First-principles data

beta-magnesium pyrovanadate, -1% equibiaxial strain in (010) by DFT-HSE06 => computed bandgap energy 4.30 eV
Al4Te3SeAt4 (space group P1), at 1 gigapascals by DD-PBE0 => computed bandgap energy 2.05 eV
Cs2TeCl4I2 (space group I4/mmm) by TM => computed bandgap energy 1.71 eV
B4PAsSb2 (space group R3m), +0.5% uniaxial strain along [11-20] by DSH => computed bandgap energy 1.04 eV
Cs2SeF2Br4 (space group I4/mmm) by DSH => computed bandgap energy 3.81 eV
phosphorus mononitride (PN) (space group P1) by r²SCAN+D3(BJ) => computed bandgap energy 1.97 eV
CsRb2InBr3Cl (space group Pm) by DFT-HSE06 => computed bandgap energy 4.15 eV
Sc2AsS (space group P6_3/mmc) by HISS => computed bandgap energy 0.00 eV
MgSn3 (space group Pm-3m) by DFT-HSE06 => computed bandgap energy 0.00 eV
Zr3CuAl3Ge2 (space group P-62m) by r²SCAN+SOC => computed bandgap energy 0.00 eV
TiCd2Sn (space group P4/mmm), at the lattice parameters of TiAu2Sn by DFT-HSE06 => computed bandgap energy 0.00 eV
BTO (BaTiO3) (space group R-3) by LDA+U => computed bandgap energy 3.90 eV [measured: BaTiO3 (P4mm): band gap 3.1 eV (bulk)]
Ir5Ni (space group P4/mmm), +2% equibiaxial strain in (110) by HSE12 => computed bandgap energy 0.00 eV
InGa3AlN5 (space group R3m) by DFT-PBEsol => computed bandgap energy 0.77 eV
ordered Mg0.125Zn0.875O (space group P3m1), +3% equibiaxial strain in (0001) by DFT-HSE06 => computed bandgap energy 2.81 eV
tetragonal PbTiO3 (space group P4mm), +0.75% uniaxial strain along [110] by DD-RSH-CAM => computed bandgap energy 3.56 eV